freestanding (001)-oriented monoclinic ZrO2 (P21/c) thin film with a thickness of 7 cation layers, clean surface by r2SCAN+rVV10 (remark: this method missed its lab check) → deviation of the cation interplanar spacing d_1,2 from its bulk value (planes indexed from the surface, averaged over the two film surfaces) 1.7 %, deviation of the cation interplanar spacing d_2,3 from its bulk value (planes indexed from the surface, averaged over the two film surfaces) 1.4 %, deviation of the cation interplanar spacing d_3,4 from its bulk value (planes indexed from the surface, averaged over the two film surfaces) 1.0 %
gaseous TaH2 by PBE0-D3(BJ) → electric dipole moment 1.83 D, HOMO level -5.29 eV, calculated ΔE_HOMO-LUMO 2.80 eV, ZPE 25.4 kJ mol⁻¹, S°(298 K) 246 J/(mol K), wavenumber of the strongest IR-active mode in the harmonic approximation 1794 cm-1
an O vacancy near the interface of amorphous Al2O3 on amorphous SiO2, 1.2 Å into the amorphous Al2O3 from interface 1, total charge +1, reaction: H in the O vacancy → the vacancy + H on a nearby anion by HSE (remark: one path at one site in one model; an end point may not be fully relaxed; not checked against measurements) → energy barrier from the initial state to the transition state 2.36 eV, reverse barrier 0.86 eV, total-energy change from initial to final state 1.50 eV
cubic MgO (magnesia) (Fm-3m, cubic), niobium-for-magnesium substitution, dopant-favourable growth limit, (Δμ_Nb, Δμ_Mg) = (0, -1.46) eV with respect to the elements by r2SCAN with HSE06 band edges (remark: an unsure finite-size correction; not checked against measurements) → formation energy at the VBM for charge state +3 -8.21 eV
cyclo-[C(CH(CH3)2)CH2CH2C(CH3)CHCH] on Ru(0001) by rev-vdW-DF2 → minimum bond length from adsorbed-species carbon to surface ruthenium 2.16 Å, minimum bond length from adsorbed-species hydrogen to surface ruthenium 1.91 Å, r_max(C–C), adsorbate-internal bonds 1.54 Å, adsorbate C–H bond length 1.15 Å
InGaZnO4 (R3m) containing 1.4×10²¹ cm⁻³ of Lu_In defects (11.1% of In sites), gallium and zinc occupying different crystal layers, neutral dopant superlattice, r2SCAN cell parameters of the undoped host, SOC excluded by LAK on r2SCAN geometries (remark: not checked against measurements) → scattering potential of the dopant for conduction electrons (product of cell volume and r.m.s. matrix element, wave vector change 0.73 Å⁻¹, 1.51 eV from the band edge) 29 eV Å³
wurtzite gallium(III) nitride (P6_3mc, hexagonal), complex of the gallium vacancy and a germanium-for-gallium substitution, charge -1, spin 1/2, about Cs symmetry, nucleus: Ge with 4 N at 1.79 to 1.91 Å, part of the defect, 5.12 Å from the atom with the most spin by PBEsol on HSE06 geometries (remark: the isotropic part lacks core polarization) → ⁷³Ge isotropic HF parameter a 0.15 MHz, ⁷³Ge axial hyperfine parameter b (defined by A∥ = a + 2b) -0.04 MHz
free pair of neutral selenium and lutetium atoms, lowest potential curve found, separated-atom asymptote set to zero by scalar-relativistic ωB97M-V (remark: not checked against measurements) → interaction energy at a separation of 0.8 Å 491.3 eV, interaction energy at a separation of 0.9 Å 302.9 eV, interaction energy at a separation of 1 Å 190.8 eV, interaction energy at a separation of 1.1 Å 121.7 eV, interaction energy at a separation of 1.2 Å 78.35 eV, interaction energy at a separation of 1.3 Å 51.23 eV
CH2CHCH2/Mo(321), surface cell area 1.11 nm² by RPBE//rev-vdW-DF2 → E_f per adsorbate at 0.9 nm⁻² (average, referenced to CH4(g) and H2(g)) 2.05 eV, E_f per adsorbate at 1.8 nm⁻² (average, referenced to CH4(g) and H2(g)) 2.06 eV, E_f per adsorbate at 2.7 nm⁻² (average, referenced to CH4(g) and H2(g)) 2.31 eV, E_f per adsorbate at 3.6 nm⁻² (average, referenced to CH4(g) and H2(g)) 2.53 eV, E_f per adsorbate at 4.5 nm⁻² (average, referenced to CH4(g) and H2(g)) 3.03 eV, E_f per adsorbate at 5.4 nm⁻² (average, referenced to CH4(g) and H2(g)) 3.47 eV
germanium-I, bismuth at a substitutional site, each chemical potential set to the energy per atom of the pure element by rev-vdW-DF2 with HSE06 band edges (remark: an unsure finite-size correction; not checked against measurements) → formation energy ΔE_f with the Fermi level at the center of the bandgap 1.39 eV, thermodynamically stable charge state at E_F = E_VBM + E_g/2 1 e
Ir(EtCp)(chd) adsorbed on Ir(211) precovered with 7.7 O per nm², 1.82 nm² cell, chd: 1,3-cyclohexadiene by r2SCAN+rVV10//rev-vdW-DF2 (remark: the same calculation in rev-vdW-DF2 missed its lab check on clean surfaces; it binds differently on the clean surface) → adsorption energy relative to that on the clean surface (positive = destabilized) 3.38 eV
alpha-cristobalite SiO2 (101) surface, single silanol coverage 4.9 /nm², reaction O-H* + SiPh(OMe)3 → O-SiPh(OMe)2* + MeOH (first ligand exchange), 1.63 nm² surface cell by ωB97M-V//r2SCAN+rVV10 (remark: not checked against measurements) → adsorption energy before reaction, E(adsorbed) − E(separated) -1.21 eV, reaction energy ΔE, separated reactants → separated products -0.68 eV, reaction energy from separated reactants to separated products, best site found -0.94 eV, E_rxn with the gaseous product still adsorbed, relative to the separated reactants -1.08 eV, desorption energy of the gaseous product 0.40 eV